First-principles data

Q: What does DD-RSH-CAM with spin-orbit coupling give for LiCuMgSe₂ (P3m1, trigonal)?
A: The calculated excess of the least direct gap over the band gap by DD-RSH-CAM is 0.00 eV.

Q: What does DD-RSH-CAM with spin-orbit coupling give for Cu₂ZnHfTe₄ (I-4, tetragonal)?
A: The calculated excess of the least direct gap over the band gap by DD-RSH-CAM is 0.39 eV.

Task: estimate the DD-RSH-CAM with spin-orbit coupling result for CsAgHfSe₂S (P2₁/m, monoclinic).
Answer: calculated excess of the least direct gap over the band gap by DD-RSH-CAM 0.07 eV

Q: What does DD-RSH-CAM with spin-orbit coupling give for CaSiAs₂ (I-42d, tetragonal)?
A: The calculated excess of the least direct gap over the band gap by DD-RSH-CAM is 0.55 eV.

Task: estimate the DD-RSH-CAM with spin-orbit coupling result for CdIn2GeN4 (Pmn21).
Answer: calculated excess of the least direct gap over the band gap by DD-RSH-CAM 0.00 eV

Q: What does DD-RSH-CAM with spin-orbit coupling give for beta-gallium monosulfide?
A: The calculated excess of the least direct gap over the band gap by DD-RSH-CAM is 0.44 eV.

Task: estimate the DD-RSH-CAM with spin-orbit coupling result for Be₂GaGeSiN₅ (C222, orthorhombic).
Answer: calculated excess of the least direct gap over the band gap by DD-RSH-CAM 0.06 eV

Q: What does DD-RSH-CAM with spin-orbit coupling give for CsGaSe₂ (C2/c, monoclinic)?
A: The calculated excess of the least direct gap over the band gap by DD-RSH-CAM is 0.03 eV.

Task: estimate the DD-RSH-CAM with spin-orbit coupling result for BaCaH4 (P21/m).
Answer: calculated excess of the least direct gap over the band gap by DD-RSH-CAM 0.90 eV

Q: What does DD-RSH-CAM with spin-orbit coupling give for WSeS (tungsten sulfide selenide) (P-3m1, trigonal)?
A: The calculated excess of the least direct gap over the band gap by DD-RSH-CAM is 0.53 eV.

Task: estimate the DD-RSH-CAM with spin-orbit coupling result for Hg3ZnS4 (P-43m).
Answer: calculated excess of the least direct gap over the band gap by DD-RSH-CAM 0.00 eV

Q: What does DD-RSH-CAM with spin-orbit coupling give for spinel Y₂CdSe₄?
A: The calculated excess of the least direct gap over the band gap by DD-RSH-CAM is 0.00 eV.

Task: estimate the DD-RSH-CAM with spin-orbit coupling result for CdZn2Se3 (Cc).
Answer: calculated excess of the least direct gap over the band gap by DD-RSH-CAM 0.00 eV

Task: estimate the DD-RSH-CAM with spin-orbit coupling result for HgScAlSiO6 (C2).
Answer: calculated excess of the least direct gap over the band gap by DD-RSH-CAM 0.14 eV

Q: What does DD-RSH-CAM with spin-orbit coupling give for CdCl₂ (cadmium dichloride) (P-3m1, trigonal)?
A: The calculated excess of the least direct gap over the band gap by DD-RSH-CAM is 0.07 eV.

Task: estimate the DD-RSH-CAM with spin-orbit coupling result for (AsH₃)(H₂S)₃(As₄S₄)₄ (P1, triclinic).
Answer: calculated excess of the least direct gap over the band gap by DD-RSH-CAM 0.02 eV

Q: What does DD-RSH-CAM with spin-orbit coupling give for Ca₃Cd₂As₂Se₂ (Pnnm, orthorhombic)?
A: The calculated excess of the least direct gap over the band gap by DD-RSH-CAM is 0.03 eV.

Task: estimate the DD-RSH-CAM with spin-orbit coupling result for BaAgSF (P4/nmm).
Answer: calculated excess of the least direct gap over the band gap by DD-RSH-CAM 0.00 eV

Q: What does DD-RSH-CAM with spin-orbit coupling give for MgHfS₂ (P6₃/mmc, hexagonal)?
A: The calculated excess of the least direct gap over the band gap by DD-RSH-CAM is 0.76 eV.

Task: estimate the DD-RSH-CAM with spin-orbit coupling result for GeSi₂C₃ (Cmc2₁, orthorhombic).
Answer: calculated excess of the least direct gap over the band gap by DD-RSH-CAM 0.00 eV

Task: estimate the DD-RSH-CAM result for LiDyO₂ (P2₁/c, monoclinic) (remark: 4f levels left out).
Answer: calculated excess of the least direct gap over the band gap by DD-RSH-CAM 0.00 eV

Task: estimate the DD-RSH-CAM with spin-orbit coupling result for Ba₃AlHO₄ (Pnma, orthorhombic).
Answer: calculated excess of the least direct gap over the band gap by DD-RSH-CAM 0.00 eV

Q: What does DD-RSH-CAM with spin-orbit coupling give for MgCd3S4 (Pm-3m)?
A: The calculated excess of the least direct gap over the band gap by DD-RSH-CAM is 0.71 eV.

Task: estimate the DD-RSH-CAM with spin-orbit coupling result for YSiTe3 (P21/c).
Answer: calculated excess of the least direct gap over the band gap by DD-RSH-CAM 0.12 eV

Q: What does DD-RSH-CAM with spin-orbit coupling give for Cs₂AgYCl₆ (Fm-3m, cubic)?
A: The calculated excess of the least direct gap over the band gap by DD-RSH-CAM is 0.38 eV.

Task: estimate the DD-RSH-CAM with spin-orbit coupling result for MgZn₂O₃ (Cmc2₁, orthorhombic).
Answer: calculated excess of the least direct gap over the band gap by DD-RSH-CAM 0.00 eV

Task: estimate the DD-RSH-CAM with spin-orbit coupling result for Ba₂CdSeO₆ (Fm-3m, cubic).
Answer: calculated excess of the least direct gap over the band gap by DD-RSH-CAM 0.00 eV

Q: What does DD-RSH-CAM with spin-orbit coupling give for Ba2LuHfHO5 (Pmc21)?
A: The calculated excess of the least direct gap over the band gap by DD-RSH-CAM is 0.20 eV.

Q: What does DD-RSH-CAM with spin-orbit coupling give for Na₂HfGeO₅ (P2₁2₁2₁, orthorhombic)?
A: The calculated excess of the least direct gap over the band gap by DD-RSH-CAM is 0.00 eV.

Task: estimate the DD-RSH-CAM with spin-orbit coupling result for CdZn₂F₆ (P4₂/mnm, tetragonal).
Answer: calculated excess of the least direct gap over the band gap by DD-RSH-CAM 0.14 eV

Task: estimate the DD-RSH-CAM with spin-orbit coupling result for Cs2CaZnCl6 (Fm-3m).
Answer: calculated excess of the least direct gap over the band gap by DD-RSH-CAM 0.00 eV

Task: estimate the DD-RSH-CAM with spin-orbit coupling result for Cs₄Li₄Cu₂Ga₂Se₅S₃ (C2, monoclinic).
Answer: calculated excess of the least direct gap over the band gap by DD-RSH-CAM 0.01 eV